rev-vdW-DF2 run on OH-terminated α-cristobalite SiO2(101) with 4.9 single Si-OH groups per nm², band of the antisymmetric N-C stretch of CH2 bonded to C and N (mixed with the rock of CH3 bonded to C; one mode per cell) at the reacting site after the step O-H* + SiMe3(NEt2) → O-SiMe2(NEt2)* + CH4, slab model with a cell area of 1.6 nm² (remark: not checked against measurements; the product may have lower forms) finished: IR intensity per cell with the field normal to the surface = 0.0 km/mol